First-principles data

[r2SCAN meta-GGA] Cu2HgGeTeS3 (Cm), (1 1 0) surface: surface formation energy = 0.34 J m⁻²